DFT results

PtPdSi2 in No. 31 (biaxially strained by +2% in the (010) plane, cell otherwise fixed) was studied in r²SCAN (remark: doubtful), where its E_strained − E_unstrained equals 14.36 meV atom⁻¹.
ZrWMo4N6 in No. 156 (+3% uniaxial strain parallel to [1-100]) was studied in CHGNet 0.3.0 (machine-learned potential), where its E_strained − E_unstrained equals 2.953 meV atom⁻¹ and its uniaxial stress (tension positive) equals 3.343 GPa.
Within GFN1-xTB (tight binding), BN (boron nitride) in No. 187 (+1% uniaxial strain parallel to [11-20]) is found to have an E_strained − E_unstrained of 2.184 meV atom⁻¹ and a uniaxial stress (tension positive) of 7.520 GPa.
LiBaP in No. 189 (biaxially strained by +2.4% in the (0001) plane, cell otherwise fixed) was studied in MACE-MPA-0 (machine-learned potential), where its E_strained − E_unstrained equals 6.860 meV atom⁻¹ and its average in-plane stress (tensile positive) equals 1.676 GPa.
Within PBE+D3(BJ), HfSSe in No. 156 (-2.4% (0001) biaxial strain) is found to have an E_strained − E_unstrained of 14.50 meV atom⁻¹ and an average in-plane stress (tensile positive) of -4.080 GPa.
Within LDA, Al2InGaO6 in P-3m1 (+1.5% uniaxial strain along [0001]) is found to have an E_strained − E_unstrained of 1.947 meV atom⁻¹ and a uniaxial stress (tension positive) of 4.452 GPa.
Within SevenNet-0 (machine-learned potential), ordered Mg0.4Zn0.6O in No. 160 (-3% axial strain along [0001] at fixed cross-section) is found to have an E_strained − E_unstrained of 7.453 meV atom⁻¹ and a uniaxial stress (tension positive) of -6.459 GPa.
Within PET-OMAD-S+D3(BJ) (machine-learned potential), Cd2AsCl in P3m1 (+2.4% biaxial strain in the (0001) plane) (remark: doubtful: it relaxed to a cell whose proportions differ from the given one's by over 8%) is found to have an E_strained − E_unstrained of -9.696 meV atom⁻¹ and an average in-plane stress (tensile positive) of -2.582 GPa.